Computed values

Crystal  Space group  System  Method  Remark  γ_surf [J/m²]
CaAg2Zn2  I4/mmm  (100) surface, 4.2 Å film  LDA  doubtful: it includes the strain energy of another functional's geometry  1.00
tetragonal Al4Sc5La  P4/mmm, #123  (101) surface plane, slab thickness = 13.2 Å  vdW-DF3-opt2  doubtful: it includes the strain energy of another functional's geometry  1.52
monoclinic TiIn2F6  C2/m, #12  (010) surface plane, slab thickness = 15.0 Å  PBEsol  -  0.12
tetragonal InFe2Hf3  P4/mmm, #123  (110) surface plane, slab thickness = 12.9 Å  r2SCAN+rVV10  -  2.17
monoclinic Fe4Mn3  C2/m, #12  (110) surface plane, slab thickness = 7.6 Å  MEAM (force field)  -  2.02
monoclinic AuRh2Mg8  C2/m, #12  (001) surface plane, slab thickness = 12.4 Å  HSE06  doubtful: it includes the strain energy of another functional's geometry  1.10
tetragonal CoFe7  I4/mmm, #139  (100) surface plane, slab thickness = 7.9 Å  PBEsol  -  2.85
tetragonal ZnAcPO  P4/nmm, #129  (100) surface plane, slab thickness = 14.3 Å  HISS  doubtful: it includes the strain energy of another functional's geometry  0.95
tetragonal ZnPd4Pt4  I4/mmm, #139  (110) surface plane, slab thickness = 5.8 Å  WC  doubtful: it includes the strain energy of another functional's geometry  1.94
trigonal ordered Mg0.5Hg0.25Zn0.25S  P3m1, #156  (11-20) surface plane, slab thickness = 9.9 Å  r2SCAN+SOC  doubtful: it includes the strain energy of another functional's geometry  0.47
hexagonal RhRu5  P-6m2, #187  (11-20) surface plane, slab thickness = 8.1 Å  HSE06  doubtful: it includes the strain energy of another functional's geometry  3.63
Rh2O3(II)-type Ga2O3  -  (100) surface plane, slab thickness = 7.4 Å  HISS  doubtful: it includes the strain energy of another functional's geometry  1.24
ZrTi4Ir  C2/m  (100) surface, 8.1 Å film  rev-vdW-DF2  doubtful: it includes the strain energy of another functional's geometry  2.49
SmRu2Ge2  I4/mmm  (100) surface, 4.2 Å film  PBEsol  doubtful  1.82
beta-SbO2  C2/c  (001) surface, 9.1 Å film  LDA  doubtful: it includes the strain energy of another functional's geometry  1.48
monoclinic Ti2UO6  C2/m, #12  (110) surface plane, slab thickness = 6.8 Å  r2SCAN  -  0.83
trigonal CrMoW  P3m1, #156  (11-20) surface plane, slab thickness = 8.6 Å  r2SCAN  -  3.31
tetragonal Al4Co5Cr  P4/mmm, #123  (110) surface plane, slab thickness = 8.0 Å  MACE-MPA-0 (machine-learned potential)  -  2.02
tetragonal GaTi3N  P4/mbm, #127  (101) surface plane, slab thickness = 13.5 Å  r2SCAN+SOC  doubtful: it includes the strain energy of another functional's geometry  2.36
monoclinic SnK2Br4  C2/m, #12  (100) surface plane, slab thickness = 6.2 Å  r2SCAN  -  0.17
monoclinic Cu7Rh3  C2/m, #12  (110) surface plane, slab thickness = 10.5 Å  PBEsol  -  2.17
TiNbCAs  P-3m1  (11-20) surface, 8.1 Å film  PET-MAD-S 1.6 (machine-learned potential)  -  2.39
MgHf5Ir6  Immm  (001) surface, 13.0 Å film  r2SCAN  -  2.11
monoclinic ordered Sc0.25In0.25Ga0.5N  C2/m, #12  (010) surface plane, slab thickness = 4.7 Å  r2SCAN  -  2.27